DFT results

I substituting for Te (site 2 of 4) in NbW3Se2S2Te4 in Pm (25% I) was studied in optB88-vdW, where its near-Fermi-level density of states (DOS, window half-width ≈ 0.4 eV) equals 0.474 states/eV per atom. CaIn<sub>2</sub>Si<sub>2</sub> in P4mm was studied in rSCAN, where its near-Fermi-level density of states (DOS, window half-width ≈ 0.4 eV) equals 0.154 states/eV per atom. Within WC, Ni<sub>4</sub>AuCuSn<sub>2</sub> in R-3m is found to have a near-Fermi-level density of states (DOS, window half-width ≈ 0.4 eV) of 0.566 states/eV per atom. Neutral O in an interstitial position in ordered Hf<sub>0.5</sub>Zr<sub>0.5</sub>C in R-3m (supercell of 28 atoms) was studied in PBE, where its near-Fermi-level density of states (DOS, window half-width ≈ 0.4 eV) equals 0.158 states/eV per atom. MgSnN<sub>2</sub> in P-6m2 was studied in PBE (remark: doubtful), where its near-Fermi-level density of states (DOS, window half-width ≈ 0.4 eV) equals 0.075 states/eV per atom. A neutral C antisite on the Si site in Si<sub>4</sub>Ge<sub>3</sub>C in P-43m (supercell of 32 atoms) was studied in PBE, where its near-Fermi-level density of states (DOS, window half-width ≈ 0.4 eV) equals 0.125 states/eV per atom. Se substituting for Bi in zinc-blende GaBi in F-43m (25% Se) was studied in PBE (remark: doubtful), where its near-Fermi-level density of states (DOS, window half-width ≈ 0.4 eV) equals 0.266 states/eV per atom. TiAlO3 in R3c, #161 was studied in PBE+U, where its near-Fermi-level density of states (DOS, window half-width ≈ 0.4 eV) equals 0.468 states/eV per atom, its degree of spin polarisation around E<sub>F</sub> equals 100 % and its maximum local spin moment equals 0.943 μ_B. ordered Sn<sub>0.75</sub>Si<sub>0.25</sub>C in P3m1 was studied in LDA, where its near-Fermi-level density of states (DOS, window half-width ≈ 0.4 eV) equals 0.212 states/eV per atom. CuC2N2S2 in P-1 was studied in PBE+D3(BJ), where its near-Fermi-level density of states (DOS, window half-width ≈ 0.4 eV) equals 0.277 states/eV per atom. Measurements on MnPd (CuAuI type, P4/mmm) find an ordered moment of 4.4 μB (for Mn, 298 K, neutron diffraction). B2 MnPd in Pm-3m was studied in PBE, where its near-Fermi-level density of states (DOS, window half-width ≈ 0.4 eV) equals 0.592 states/eV per atom and its maximum local spin moment equals 3.899 μ_B. S substituting for Te (site 2 of 3) in ordered ScTe<sub>0.5</sub>Se<sub>0.5</sub> in P3m1 (substitution level 1/9) was studied in r²SCAN, where its near-Fermi-level density of states (DOS, window half-width ≈ 0.4 eV) equals 0.510 states/eV per atom. Within PBEsol, ordered In<sub>0.5</sub>Ga<sub>0.5</sub>Te in R-3m is found to have a near-Fermi-level density of states (DOS, window half-width ≈ 0.4 eV) of 0.419 states/eV per atom. MnP-type PdSi in Pnma was studied in r²SCAN, where its near-Fermi-level density of states (DOS, window half-width ≈ 0.4 eV) equals 0.263 states/eV per atom. Within PBEsol, a neutral vacant Zn site (6-fold site) in Ti<sub>3</sub>Zn<sub>3</sub>N in Fd-3m (supercell of 28 atoms) is found to have a near-Fermi-level density of states (DOS, window half-width ≈ 0.4 eV) of 0.766 states/eV per atom. O substituting for N in δ-WN in P-6m2 (substitution level 1/18) was studied in r²SCAN, where its near-Fermi-level density of states (DOS, window half-width ≈ 0.4 eV) equals 0.434 states/eV per atom.